DFT results

Formula & Symmetry & Functional & Energy of formation [eV per atom] \\
\hline
FeBa$_2$O$_2$F$_2$ & I4/mmm & DFT (PBEsol) & -2.68 \\
Li2NaTa3O9 & P-3m1 & DFT-LDA & -2.93 \\